formula & symmetry & case & theory & electron effective mass m* [m₀] \\
\hline
Y6WS12 & #148 & ε_biax = -1.6% in the (0001) plane & HSE06 hybrid DFT & 0.75 \\